First-principles data

gaseous HfF4(AsH3)⁻, doublet, anion of: (arsine)tetrafluorohafnium
functional: ωB97X-D3(BJ)
net Hirshfeld charge on the Hf atom: 0.58 e
minimum Hirshfeld charge on a single F atom: -0.34 e
highest net charge on an individual fluorine atom from Hirshfeld population analysis: -0.33 e
Hirshfeld charge on the arsine ligand: -0.23 e
Hirshfeld spin population on the Hf atom: 0.38
minimum F atomic spin population (Hirshfeld): 0.01

slab model of the monoclinic HfO2 (-101) surface (P21/c, free-standing, 8 cation layers), with 3 H2O taken up on each face per 35 Å² cell
functional: r²SCAN+rVV10
remark: not checked against measurements; sensitive to the arrangement of H
distance between cation planes 1 and 2, counting from the side with the higher vacuum potential: 1.995 Å
distance between cation planes 2 and 3, counting from the side with the higher vacuum potential: 1.986 Å
distance between cation planes 3 and 4, counting from the side with the higher vacuum potential: 1.971 Å
distance between cation planes 4 and 5, counting from the side with the higher vacuum potential: 1.980 Å
distance between cation planes 5 and 6, counting from the side with the higher vacuum potential: 1.973 Å
distance between cation planes 6 and 7, counting from the side with the higher vacuum potential: 1.987 Å

β-Ga2O3 (space group C2/m) doped with 1.6×10²¹ cm⁻³ Y (4.17% substitution on the Ga sublattice), periodic array of neutral dopants, site beside 6 O, at the undoped r2SCAN lattice, site symmetry m, no spin-orbit coupling
functional: TASK on r²SCAN geometries
remark: the same calculation in HSE06 missed its lab check
calculated bandgap shift upon doping, measured between the host-like band edges: 0.165 eV

the reaction cyclo[C(CH2CH3)CH2CHCHCHCH]* → PhEt* + H* on Ru(10-11), PhEt: ethylbenzene
functional: r²SCAN+rVV10//rev-vdW-DF2
remark: not checked against measurements
ΔE of reaction with adsorbates at infinite separation: -0.87 eV

otherwise H-covered Si(001)-2×1 with rebonded SB steps, reaction Si3H8(g) → Si3H7* + H* (dissociative adsorption) at two neighbouring rebonded atoms at a step's foot (bare Si and bare Si), 4.73 nm² cell
functional: r²SCAN+rVV10
Si-Si bond length of the newly formed bond in the product: 2.34 Å
H-Si internuclear distance across the new bond in the optimized product structure: 1.49 Å

amorphous multicomponent oxide with In, Ga and Zn cations in a mole ratio of 3:1:2, In atom (bonded to 5 O; 3.59 Å from the defect) at interstitial H (charge -1; as a hydroxyl; nearest metals Ga at 2.4 Å, In at 2.6 Å, In at 2.7 Å, Zn at 3.3 Å and In at 3.6 Å)
functional: LAK on r²SCAN geometries
remark: such values missed their lab check, which had only other elements; a learned potential made the glass; it may ionize in a larger cell; metals trap two of the electrons, and in HSE06 such forms are almost never as stable as charge +1
¹¹⁵In C_Q: -209 MHz

gas-phase reaction AlH2(SiMe3) → AlH + SiHMe3
functional: PBE0-D3(BJ)
remark: not checked against measurements
single-step enthalpy barrier at 298 K: 150.7 kJ mol⁻¹
activation entropy ΔS‡ at T = 298 K and p = 1 bar for a single step: -19 J/(mol K)

CH3CHC(O)CCHC adsorbed on Mo(110)
functional: r²SCAN+rVV10//rev-vdW-DF2
remark: the same calculation in rev-vdW-DF2 missed its lab check
formation energy w.r.t. CH4(g) + H2O(g) + H2(g): 4.97 eV

amorphous Al2O3 surface bearing 7.2 OH groups per nm², Mo(CO)6 adsorbed on a full inhibitor layer of (dimethylamino)trimethylsilane (bound by SiMe3(NMe2) + H* → SiC3H9* + C2H7N; 2.7 per nm²), less one molecule per cell,, 1.11 nm² cell, gas at 10 Pa
functional: transition-state theory on optB88-vdW//r²SCAN+rVV10
remark: not checked against measurements; one patch of a glass that a learned potential made; the slab has a lower form; with estimated vibrations
log10 θ_eq of the intact molecule at 250 °C, neglecting reactions: -5.1

zincblende Ga0.75Sc0.25N with 2.08% Lu cation substitution, stress-free, one quasi-random Ga35Sc12LuN48 cell
functional: r²SCAN+rVV10
volume per cation: 24.27 Å3

amorphous InGaZnO4, O atom (bonded to 1 In, 1 Ga and 2 Zn; 3.98 Å from the defect) at interstitial H (charge -1; as H on metal; nearest metals Zn at 1.7 Å, Zn at 1.7 Å, Ga at 2.2 Å, In at 2.8 Å and In at 3.0 Å)
functional: r2SCAN meta-GGA
remark: not checked against measurements; a learned potential made the glass; usually not the lowest form at this charge; without the cell's charged background, about 0.2 eV higher per unit of positive charge; with the core hole its sign may differ
ΔE_B(O 1s, initial state) with respect to the pristine-film O average: 0.12 eV
O 1s binding energy shift in the initial-state approximation, relative to the same atom without the defect: -0.03 eV

amorphous Si3N4 film surface with NH2 and NH site densities of 4.3 and 4.3 nm⁻², respectively, reaction N-H* + Hf(NMe2)4 → N-Hf(NMe2)3* + HNMe2 (Hf(NMe2)4 = tetrakis(dimethylamido)hafnium) at a full inhibitor layer of benzotriazole (bound by benzotriazole + NH2* → C6H4N3* + NH3; 3.4 per nm²), 1.16 nm² cell, gas at 10 Pa
functional: transition-state theory on r²SCAN+rVV10
remark: not checked against measurements; from a constrained structure, not a true saddle; its edge-sharing tetrahedra may be unusually reactive; one patch of a glass that a learned potential made; the slab has a lower form; with estimated vibrations
base-10 logarithm of the Arrhenius A factor for reaction from the adsorbed precursor state in s⁻¹ at 250 °C: 8.6
log10 of the rate constant from the adsorbed state in s⁻¹ at 250 °C: -29.6

TiO2 (rutile), (001) film strained 50% of the way to the lattice of MoO2, space group I-4, the ideal rutile cell's axes a ≤ b, single domain at 0 K and fixed strain
functional: DFT (PBEsol)
remark: the same calculation in r2SCAN+rVV10 missed its lab check; undoped rutile TiO2 comes out much too soft
out-of-plane dielectric constant between fields of ±1 MV/cm: 274
induced OOP polarization at a bias field of 1 MV/cm: 24.15 μC/cm²
energy stored per unit volume at a through-thickness field of 1 MV/cm: 13.02 J/cm³

electron-impact ion-pair formation from gas-phase MoCl3 giving MoCl2⁺ and Cl⁻
functional: r²SCAN-D4//ωB97X-D3(BJ)
remark: not checked against measurements
minimum energy thermochemically required for the reaction at 0 K: 9.00 eV

Y-substituted wurtzite AlN (16.7% cation-site substitution), (0001) film at +2% biaxial strain, one quasi-random Al40Y8N48 cell, lowest unconstrained path found for polarization reversal in 48 formula units
functional: r²SCAN+rVV10
remark: not checked against measurements
transition-state energy for polarization switching, relative to the initial polar state: 59.0 meV per formula unit

bare Cu(100), ordered monolayer of the thiol C12H26S (R-SH → RS* + ½ H2, R = dodecyl), 5.26 molecules per nm², 2 per cell
functional: r²SCAN+rVV10 on rev-vdW-DF2 geometries
remark: not checked against measurements
Φ_bare: 4.66 eV

monoclinic HfO2 (P21/c) missing 1.56% of its O atoms, with the resulting vacancies uncompensated, clamped to the polar phase's (111) plane at 0% biaxial strain, in its own lowest orientation, Hf32O63 cell
functional: r²SCAN+rVV10
remark: the monoclinic phase is strongly distorted
average effective coordination number of Hf: 6.2
average first-shell bond length of Hf: 2.113 Å
average effective coordination number of O: 3.2
average first-shell bond length of O: 2.117 Å

bixbyite yttrium oxide, N incorporated on the O sublattice, charge +2, spin 1/2, about C1 symmetry, nucleus: Y with 5 O at 2.17 to 2.28 Å and 1 N at 2.55 Å, 2.55 Å from the atom with the most spin, mean of 2 alike
functional: PBEsol on HSE06 geometries
remark: the isotropic part lacks core polarization
⁸⁹Y Fermi contact coupling a_iso: -12.6 MHz
⁸⁹Y dipolar hyperfine coupling constant T (A∥ = A_iso + 2T): -3.09 MHz

the gas-phase dissociative electron attachment e⁻ + Ge(SiMe3)Cl3 → Ge(SiMe3)Cl2 + Cl⁻
functional: PBE0-D3(BJ)//ωB97X-D3(BJ)
remark: not checked against measurements
minimum energy thermochemically required for the reaction at 0 K: 0.34 eV

atomic F on the H-terminated Ge(111) surface, with every outermost Ge atom capped by one H, coverage 0.80 per nm², reacted: HF (with H from the surface, unbound)
functional: HSE06-D3//r²SCAN+rVV10
remark: not checked against measurements; other products may be lower
reactive adsorption energy relative to the gas-phase molecule (negative = exothermic): -2.96 eV

a free-standing (001) film of 4 cation layers cut from monoclinic (P21/c) Hf0.5Zr0.5O2, Hf and Zr in alternate planes, with 2 × (O replaced by 2 F) on each face per 27 Å² cell
functional: HSE06 on r²SCAN+rVV10 geometries
remark: not checked against measurements; the k-mesh can miss a band edge
electron affinity χ referenced to the bulk CBM on the side with the higher vacuum level: 4.90 eV
electron affinity measured from the bulk E_C to the lower of the two surface vacuum levels: 4.87 eV

(110) surface of ZnF2, reaction Zn* + 2 F* + 2 HCl(g) → Zn vacancy + ZnCl2(g) + 2 HF(g) at a top Zn atom (originally bonded to 5 F), 1.65 nm² cell
functional: r²SCAN+rVV10
remark: this method missed its lab check on which materials etch
energy change of the overall reaction per etched atom: 2.72 eV

gas-phase oxidative addition of H2 to Pt(PF3)3 to form PtH2(PF3)3
functional: PBE0-D3(BJ)//ωB97X-D3(BJ)
remark: the same calculation in ωB97M-V missed its lab check on activation energies; part of the path wasn't followed, so the barrier may be higher
singlet TS enthalpy at 298 K with respect to the isolated reactants (step 2 of 2): 17.1 kJ mol⁻¹

aqueous cleavage of the Si-Si bond of Si(SiH3)(PH2)(OH)-SiH3 (a cluster model of silicon with phosphorus) by OH⁻, 3 further explicit waters, etchant at 1 mol/L, associative path
functional: ωB97M-V/C-PCM//B3LYP-D4
remark: this method missed its lab check
ΔG_RC relative to isolated reactants (T = 25 °C): -20.9 kJ mol⁻¹
activation free energy from the separated reactants to the first transition state (Si–O bond formation) at 25 °C: 33.5 kJ mol⁻¹
ΔG(INT1, adduct) at 25 °C relative to separated reactants: -3.8 kJ mol⁻¹
Gibbs free energy of TS2 (Si–Si bond cleavage) relative to the separated reactants at 25 °C: 9.1 kJ mol⁻¹
free energy of intermediate 2, with the bond cleaved and a new group on the centre, relative to the isolated reactants at 25 °C: -14.0 kJ mol⁻¹
free energy of the H-transfer transition state TS3 relative to the isolated reactants at 25 °C: -8.3 kJ mol⁻¹